Computed values

O<sub>4</sub>TiZr<sub>2</sub> [Fmmm] by r2SCAN => mean interatomic distance between zirconium and its 6 nearest neighbouring atoms 2.175 Å
HfS<sub>12</sub>Sn<sub>4</sub>Zr<sub>3</sub> [Pm] by r2SCAN => mean interatomic distance between zirconium and its 6 nearest neighbouring atoms 2.575 Å, mean interatomic distance between hafnium and its 6 nearest neighbouring atoms 2.550 Å
O<sub>4</sub>TiZr [Pmc2<sub>1</sub>] by r2SCAN => mean interatomic distance between zirconium and its 6 nearest neighbouring atoms 2.092 Å
HfSe<sub>6</sub>TiZr [Cm] by HSE06+D3 => mean interatomic distance between zirconium and its 6 nearest neighbouring atoms 2.670 Å, mean interatomic distance between hafnium and its 6 nearest neighbouring atoms 2.650 Å
HfTe<sub>8</sub>TiVZr [Cm] by r2SCAN+D3(BJ) => mean interatomic distance between zirconium and its 6 nearest neighbouring atoms 2.880 Å, mean interatomic distance between hafnium and its 6 nearest neighbouring atoms 2.860 Å
Ge<sub>4</sub>Mo<sub>2</sub>V<sub>3</sub>Zr [Amm2] by r2SCAN => mean interatomic distance between zirconium and its 6 nearest neighbouring atoms 2.720 Å
SSeZr [Cm] by HSE06+D3 => mean interatomic distance between zirconium and its 6 nearest neighbouring atoms 2.620 Å
HfTe<sub>8</sub>TiWZr [C2] by r2SCAN+rVV10 => mean interatomic distance between zirconium and its 6 nearest neighbouring atoms 2.874 Å, mean interatomic distance between hafnium and its 6 nearest neighbouring atoms 2.850 Å